DFT results

Within Meep, on r2SCAN, Sc2SbS (Pnma) is found to have a WGP extinction ratio at 365 nm of 23.7 dB and a wire grid polarizer transmission (365 nm) of 66 %. ordered Sn0.25Ge0.5Si0.25 (I-42d, no. 122) was studied in Meep, on r2SCAN with the gap of HSE06, where its WGP extinction ratio at 365 nm equals 52.3 dB and its wire grid polarizer transmission (365 nm) equals 55 %. Within Meep, on r2SCAN, intermetallic Cr3Rh7 (C2/m, no. 12) is found to have a WGP extinction ratio at 365 nm of 35.7 dB and a wire grid polarizer transmission (365 nm) of 72 %. the hafnium indium carbide Hf2In4C5 (R-3m, no. 166) was studied in Meep, on r2SCAN, where its WGP extinction ratio at 365 nm equals 23.0 dB and its wire grid polarizer transmission (365 nm) equals 68 %. Within Meep, on r2SCAN+rVV10, PdTi3Se6 (R-3) is found to have a WGP extinction ratio at 365 nm of 23.6 dB and a wire grid polarizer transmission (365 nm) of 66 %. Hf6ON2 (P-31m, no. 162) was studied in Meep, on r2SCAN, where its WGP extinction ratio at 365 nm equals 24.7 dB and its wire grid polarizer transmission (365 nm) equals 66 %. Within Meep, on r2SCAN, the hafnium niobium carbide HfNbC2 (I4_1/amd, no. 141) is found to have a WGP extinction ratio at 365 nm of 32.6 dB and a wire grid polarizer transmission (365 nm) of 64 %. Gd4AsSe3 (I4/mmm, no. 139) was studied in Meep, on r2SCAN, where its WGP extinction ratio at 365 nm equals 10.1 dB and its wire grid polarizer transmission (365 nm) equals 76 %. Sc7Ge2Te2 (Imm2) was studied in Meep, on r2SCAN, where its WGP extinction ratio at 365 nm equals 21.6 dB and its wire grid polarizer transmission (365 nm) equals 66 %. Within Meep, on r2SCAN, intermetallic PaSc3Ru3 (R-3, no. 148) is found to have a WGP extinction ratio at 365 nm of 36.4 dB and a wire grid polarizer transmission (365 nm) of 65 %. the thallium nickel oxide TlNi3O6 (C2/m, no. 12) was studied in Meep, on r2SCAN with the gap of HSE06, where its WGP extinction ratio at 365 nm equals 17.8 dB and its wire grid polarizer transmission (365 nm) equals 72 %. the manganese cobalt boride MnCoB3 (Cmcm, no. 63) was studied in Meep, on r2SCAN, where its WGP extinction ratio at 365 nm equals 26.0 dB and its wire grid polarizer transmission (365 nm) equals 65 %. Within Meep, on r2SCAN, the holmium gallium sulfide Ho5GaS4 (I4/m, no. 87) is found to have a WGP extinction ratio at 365 nm of 14.5 dB and a wire grid polarizer transmission (365 nm) of 64 %. the platinum indium germanide PtInGe (F-43m, no. 216) was studied in Meep, on r2SCAN, where its WGP extinction ratio at 365 nm equals 29.2 dB and its wire grid polarizer transmission (365 nm) equals 69 %. Within Meep, on r2SCAN, intermetallic FeCo5Ga2 (P4/mmm, no. 123) is found to have a WGP extinction ratio at 365 nm of 22.5 dB and a wire grid polarizer transmission (365 nm) of 65 %. Within Meep, on r2SCAN, MnNi5 (Cmmm) is found to have a WGP extinction ratio at 365 nm of 28.2 dB and a wire grid polarizer transmission (365 nm) of 69 %. the thallium copper selenide TlCu2Se2 (I4/mmm, no. 139) was studied in Meep, on r2SCAN+rVV10, where its WGP extinction ratio at 365 nm equals 28.2 dB and its wire grid polarizer transmission (365 nm) equals 66 %. intermetallic HfZr2Ir3 (Immm, no. 71) (gap: HSE06, wavelength: 365, period: 100, width: 30, height: 150) was studied in an index that was given by hand (remark: with an index that was given by hand), where its WGP extinction ratio at 365 nm equals 32.9 dB, its wire grid polarizer transmission (365 nm) equals 66 %, its film n at 365 nm equals 2.68 and its film extinction coefficient at 365 nm equals 2.87. Within Meep, on r2SCAN, intermetallic MgZrAl2 (P4/mmm, no. 123) is found to have a WGP extinction ratio at 365 nm of 31.6 dB and a wire grid polarizer transmission (365 nm) of 65 %. pyrochlore Ti2Gd2O7 was studied in Meep, on r2SCAN with the gap of HSE06, where its WGP extinction ratio at 365 nm equals 0.2 dB and its wire grid polarizer transmission (365 nm) equals 96 %. intermetallic Li9SrAl3 (C2/m, no. 12) was studied in Meep, on r2SCAN, where its WGP extinction ratio at 365 nm equals 17.3 dB and its wire grid polarizer transmission (365 nm) equals 62 %. the rubidium lanthanum telluride RbLa3Te4 (P6_3/mmc, no. 194) was studied in Meep, on r2SCAN+rVV10, where its WGP extinction ratio at 365 nm equals 11.7 dB and its wire grid polarizer transmission (365 nm) equals 77 %. Within Meep, on r2SCAN, intermetallic LaAu9Zn3 (C2/m, no. 12) is found to have a WGP extinction ratio at 365 nm of 20.7 dB and a wire grid polarizer transmission (365 nm) of 64 %. Within Meep, on r2SCAN, Hf4NiAs (I422) is found to have a WGP extinction ratio at 365 nm of 25.0 dB and a wire grid polarizer transmission (365 nm) of 65 %.